Simulation summary

Formula, Case, Functional, Remark, Thermodynamic energy threshold E_thr at 0 K [eV]
the gas-phase dissociative electron attachment e⁻ + MoOS → MoS⁻ + O, -, B2GP-PLYP-D3(BJ)//ωB97X-D3(BJ), not checked against measurements, 5.17
gas-phase dissociative electron attachment e⁻ + ZnEt2(OMe2) → ZnEt(OMe2) + C2H5⁻, -, r2SCAN-D4//ωB97X-D3(BJ), not checked against measurements, 3.08
gas-phase dissociative ionization e⁻ + InMeBr → InMe + Br⁺ + 2 e⁻, -, B2GP-PLYP-D3(BJ)//ωB97X-D3(BJ), not checked against measurements, 13.92
gas-phase dissociative electron attachment e⁻ + MoCpCl → MoCp⁻ + Cl, -, B2GP-PLYP-D3(BJ)//ωB97X-D3(BJ), not checked against measurements, 4.54
the gas-phase dissociative electron attachment e⁻ + Sb(OEt) → Sb⁻ + OEt, -, B2GP-PLYP-D3(BJ)//ωB97X-D3(BJ), not checked against measurements; a structure keeps a stray imaginary mode, 1.55
gas-phase dissociative electron attachment e⁻ + SiF2(OSiMe3) → SiF2 + OSiMe3⁻, -, B2GP-PLYP-D3(BJ)//ωB97X-D3(BJ), not checked against measurements, 0.87
gas-phase ion-pair formation e⁻ + GeCl3(OtBu) → GeCl2(OtBu)⁺ + Cl⁻ + e⁻, -, r2SCAN-D4//ωB97X-D3(BJ), not checked against measurements, 7.95
the gas-phase dissociative electron attachment e⁻ + MgMe(OH) → Mg(OH)⁻ + CH3, -, B2GP-PLYP-D3(BJ)//ωB97X-D3(BJ), not checked against measurements, 1.60
gas-phase ion-pair formation e⁻ + GeCl2(NEtMe) → GeCl(NEtMe)⁺ + Cl⁻ + e⁻, -, ωB97M-V//ωB97X-D3(BJ), not checked against measurements, 6.61
gas-phase dissociative electron attachment e⁻ + ZnCl(NMe2) → ZnCl⁻ + NMe2, -, r2SCAN-D4//ωB97X-D3(BJ), not checked against measurements, 0.56
ion-pair production in the gas phase (e + HfH₃(SH) → HfH₃⁺ + SH⁻ + e), -, B2GP-PLYP-D3(BJ)//ωB97X-D3(BJ), not checked against measurements, 9.51
reaction Pd(OH)(g) + e⁻ → Pd⁻(g) + OH(g), -, CCSD(T)//ωB97X-D3(BJ), not checked against measurements, 1.79
gas-phase ion-pair formation e⁻ + SnCl4(OMe2) → SnCl4⁻ + Me2O⁺ + e⁻, -, r2SCAN-D4//ωB97X-D3(BJ), not checked against measurements, 7.26
gas-phase dissociative electron attachment e⁻ + BCl(NMe2)2 → BCl(NMe2) + NMe2⁻, -, ωB97M-V//ωB97X-D3(BJ), not checked against measurements, 4.37
the gas-phase dissociative electron attachment e⁻ + TaFCl → TaCl⁻ + F, -, B2GP-PLYP-D3(BJ)//ωB97X-D3(BJ), "not checked against measurements; includes a large, rough spin-orbit shift; a ground state's spin is unsure", 5.51
dissociation of an isolated WHCl₄ molecule into WCl₄ and H⁻ upon capture of a free electron, -, B2GP-PLYP-D3(BJ)//ωB97X-D3(BJ), not checked against measurements, 1.37
polar dissociation of an isolated PtI₂ molecule to PtI⁺ and I⁻ by electron impact, -, CCSD(T)//ωB97X-D3(BJ), not checked against measurements, 8.39
the gas-phase ion-pair formation e⁻ + Si(O)HBr → Si(O)H⁺ (rearranged) + Br⁻ + e⁻, -, ωB97M-V//ωB97X-D3(BJ), not checked against measurements, 6.47
gas-phase EI fragmentation pathway ScH₃ + e⁻ → ScH₂ + H⁺ + 2e⁻, -, PBE0-D3(BJ)//ωB97X-D3(BJ), not checked against measurements, 16.48
the gas-phase dissociative ionization e⁻ + Rh(cod) → Rh + cod⁺ + 2 e⁻, "cod: 1,5-cyclooctadiene", r2SCAN-D4//ωB97X-D3(BJ), not checked against measurements; a ground state's spin is unsure; an atom's spin-orbit lowering may be too small, 11.39
gas-phase dissociative electron attachment e⁻ + Hf(NMe2)3(NEtMe) → Hf(NMe2)2(NEtMe)⁻ + NMe2, -, PBE0-D3(BJ)//ωB97X-D3(BJ), not checked against measurements, 3.89
the gas-phase dissociative ionization e⁻ + TaF5(PH3) → TaF4(PH3) + F⁺ + 2 e⁻, -, PBE0-D3(BJ)//ωB97X-D3(BJ), not checked against measurements, 23.46
gas-phase ion-pair formation e⁻ + ZnMeI → ZnI⁻ + CH3⁺ + e⁻, -, B2GP-PLYP-D3(BJ)//ωB97X-D3(BJ), not checked against measurements, 10.48
gas-phase dissociative ionization e⁻ + TaCl4(NEtMe) → TaCl3(NEtMe)⁺ + Cl + 2 e⁻, -, r2SCAN-D4//ωB97X-D3(BJ), not checked against measurements, 10.12